## bare W(110), reaction [S]* + HfCl4 → Cl* + [S]HfCl3* at a full inhibitor layer of 1,2-ethanedithiol (bound by ethanedithiol → C2H4* + 2 S* + H2; 2.0 per nm²), 1.48 nm² cell, gas at 10 Pa
transition-state theory on rev-vdW-DF2//r2SCAN+rVV10 results
remark: not checked against measurements; with estimated vibrations
log10 of the gross forward rate per site in s⁻¹ at 250 °C, not corrected for the reverse reaction: 4.1